Computed values

Calculations on a (11-20)-oriented film of MgCd₂HgTe₄ (ca. 9 Å thick) with PBEsol yield an electron affinity χ of 3.9 eV.
Calculations on a zinc-for-gallium substitution (Zn_Ga) (next to 1 Ga, 1 S and 2 Te) in a sheet of ordered GaTe₀.₅S₀.₅ (1 out of 16) with HSE12s (remark: doubtful) yield an electron affinity χ of 5.3 eV.
Calculations on a (0 0 1)-oriented surface of orthorhombic Rb₂CuCl₂Br₂ (Cmce) (film 3.6 angstroms in thickness) with LDA yield an electron affinity χ of 5.1 eV.
Calculations on the (010) surface of RhAsTe (P21/c) (12.3 Å film) with HSE06 (remark: doubtful: this k-mesh is coarse for a metal) yield an electron affinity χ of 4.6 eV.
Calculations on a sheet of CoCrS2Br2 (P21/m) (2 layers) with HSE03 yield an electron affinity χ of 5.2 eV.
Calculations on a sheet of PbFI (P4/nmm) (2 layers) with HSE06 yield an electron affinity χ of 4.1 eV.
With LDA, we obtain for the (11-20) surface of Ga4AlAs4Sb (R3m) (8.1 Å film) an electron affinity χ of 4.1 eV.
Calculations on a (0 0 1)-oriented surface of tetragonal YAgSe₂ (P-42₁m) (film 4.3 angstroms in thickness) with PBEsol yield an electron affinity χ of 3.6 eV.
With HISS, we obtain for the (11-20) surface of La2CoAlO6 (R-3) (5.4 Å film) an electron affinity χ of 3.7 eV.
With HSE03+SOC, we obtain for a (11-20)-oriented surface of trigonal Cd₂ZnS₂Te (P3m1) (film 4.1 angstroms in thickness) an electron affinity χ of 3.3 eV.
Calculations on the (100) surface of ScCuOS (P4/nmm) (12.6 Å film) with PBEsol yield an electron affinity χ of 3.1 eV.
Calculations on a (10-11)-oriented surface of trigonal Sn₃Sb₂Se₆ (P-31m) (film 9.3 angstroms in thickness) with LDA yield an electron affinity χ of 3.8 eV.
Calculations on the (100) surface of Ca4GeS5 (I4) (8.9 Å film) with HSE06 yield an electron affinity χ of 1.5 eV.
Calculations on a (1 0 0)-oriented surface of tetragonal Zr₂TiO₆ (P4₂/mnm) (film 4.8 angstroms in thickness) with r²SCAN+D3(BJ)-ATM yield an electron affinity χ of 3.8 eV.
Calculations on a (11-20)-oriented surface of rhombohedral MgCd₂Hg₂Te₅ (R3m) (film 9.2 angstroms in thickness) with MS1 yield an electron affinity χ of 4.0 eV.
With LDA, we obtain for a (11-20)-oriented surface of rhombohedral Al₂B₃P₄As (R3m) (film 3.5 angstroms in thickness) an electron affinity χ of 4.7 eV.